First-principles data

[transition-state theory on optB88-vdW//r2SCAN+rVV10] bare Ru(0001), bis(cyclopentadienyl)dimethylhafnium adsorbed on a full inhibitor layer of 3-hexyne (bound by hexyne → C6H9* + ½ H2; 3.2 per nm²), less one molecule per cell,, 1.57 nm² cell (remark: not checked against measurements; with estimated vibrations): lg(k_des/s⁻¹), molecular desorption, T = 150 °C = 10.4, lg(k_des/s⁻¹), molecular desorption, T = 250 °C = 11.9, lg(k_des/s⁻¹), molecular desorption, T = 350 °C = 12.8
[transition-state theory on rev-vdW-DF2//r2SCAN+rVV10] (110) face of tungsten with a half monolayer of atomic oxygen adsorbed in threefold hollow positions (2×1 periodicity), reaction MoCl5 → MoCl4* + Cl* at a full inhibitor layer of aniline (bound by aniline → C6H6N* + ½ H2; 3.5 per nm²), less one molecule per cell,, surface cell area 1.70 nm², p = 10 Pa (remark: not checked against measurements; an unconfirmed saddle; its electronic state is in doubt; with estimated vibrations): log10 of the surface reaction rate constant relative to the adsorbed state, k in s⁻¹, T = 400 °C = 9.9
[transition-state theory on ωB97M-V//r2SCAN+rVV10] amorphous HfO2 with 6.7 OH per 100 Å² of surface, reaction OctPO3H2 → C8H18O3P* + H* (by O-H scission; OctPO3H2 = octylphosphonic acid), surface cell area 2.39 nm², p = 10 Pa (remark: r2SCAN+rVV10 missed its lab check on sticking probabilities; a lower path may exist; one patch of a glass that a learned potential made; with estimated vibrations): log10 of the surface reaction rate constant relative to the adsorbed state, k in s⁻¹, T = 250 °C = 12.7
[transition-state theory on r2SCAN+rVV10] TiN(111) capped by 1 ML O in the next-layer N positions, with one in three O bearing H, reaction O-[C6H11]* + HfCl4 → O-HfCl3* + [C6H11]Cl at a full inhibitor layer of 3-hexyne (bound by hexyne + H* → C6H11*; 3.1 per nm²), surface cell area 1.62 nm², p = 10 Pa (remark: not checked against measurements; from a constrained structure, not a true saddle; with estimated vibrations): log10 of the forward prefactor in s⁻¹ at 250 °C, with the adsorbed state as the initial state = 10.9, log10 of the surface reaction rate constant relative to the adsorbed state, k in s⁻¹, T = 250 °C = -30.0
[transition-state theory on optB88-vdW//r2SCAN+rVV10] amorphous SiO2 with 4.1 OH per nm², dicobalt hexacarbonyl tert-butylacetylene adsorbed on a full inhibitor layer of (dimethylamino)trimethylsilane (bound by SiMe3(NMe2) + H* → SiC3H9* + C2H7N; 2.8 per nm²), less one molecule per cell,, 1.45 nm² cell, gas at 10 Pa (remark: not checked against measurements; one patch of a glass that a learned potential made; the slab has a lower form; with estimated vibrations): lg θeq for molecular adsorption at 250 °C, with no reactions considered = -4.5
[r2SCAN+rVV10] clean (111) facet of Cu, bis(1-dimethylamino-2-propoxo)copper adsorbed, supercell area of 1.48 nm² (remark: a lower, reacted state exists): molecular adsorption energy (negative if bound) = -2.65 eV
[r2SCAN+rVV10] disordered RuO2 layer on Ru(0001), with 3.8 OH per nm² (a model of ruthenium's native oxide), reaction Hf(NMe2)4 → C8H23HfN4* + H* (by C-H scission; Hf(NMe2)4 = tetrakis(dimethylamido)hafnium) at a full inhibitor layer of butanethiol (bound by BuSH + OH* → C4H9S* + H2O; 3.8 per nm²), 1.57 nm² cell (remark: an unconfirmed saddle; its electronic state is in doubt; one patch of a glass that a learned potential made): d(H–O) of the reacting pair at the TS = 1.22 Å, d(C–H) of the reacting pair at the TS = 1.44 Å, d(C–Ru) of the reacting pair at the TS = 3.45 Å
[rev-vdW-DF2//r2SCAN+rVV10] θ-TaN(0001) terminated by a full layer of NH at the next N sites, bis(ethylcyclopentadienyl)ruthenium adsorbed, supercell area of 0.89 nm² (remark: not checked against measurements; a structure isn't fully relaxed; crowded by its periodic images; its electronic state is in doubt): molecular adsorption energy (negative if bound) = -0.89 eV
[transition-state theory on r2SCAN+rVV10] wurtzite CoO(0001) with 5.7 bridging OH per nm² (a model of cobalt's native oxide), carrying the product of O-H* + Mo(NMe2)4 → O-Mo(NMe2)3* + HNMe2, reaction Mo(NMe2)3* + H2 → MoH(NMe2)2* + HNMe2, surface cell area 1.40 nm², p = 10 Pa (remark: not checked against measurements; a higher saddle may lie on the way; the precursor's own reaction is doubtful; the reference surface relaxed to a lower form): Arrhenius activation energy referenced to the adsorbed state at 250 °C = 0.70 eV, log10 of the forward prefactor in s⁻¹ at 250 °C, with the adsorbed state as the initial state = 11.2, log10 of the surface reaction rate constant relative to the adsorbed state, k in s⁻¹, T = 250 °C = 4.5, log10 of the fraction of impinging molecules that react at 250 °C = -8.7
[transition-state theory on rev-vdW-DF2//r2SCAN+rVV10] amorphous Al2O3 with 7.2 OH per 100 Å² of surface, reaction O-[C3H9Si]* + MoO2(acac)2 → O-MoO(acac)2(O[C3H9Si])* (MoO2(acac)2 = bis(acetylacetonato)dioxomolybdenum) at a full inhibitor layer of (dimethylamino)trimethylsilane (bound by SiMe3(NMe2) + H* → SiC3H9* + C2H7N; 2.7 per nm²), surface cell area 1.11 nm², p = 10 Pa (remark: not checked against measurements; one patch of a glass that a learned potential made; the product can fall back, so it assumes a further step that takes 1 s; the slab has a lower form; with estimated vibrations): log10 of the net rate per site in s⁻¹ at 150 °C, ignoring competing reactions = -23.4, log10 of the net rate per site in s⁻¹ at 250 °C, ignoring competing reactions = -22.3, log10 of the net rate per site in s⁻¹ at 350 °C, ignoring competing reactions = -21.6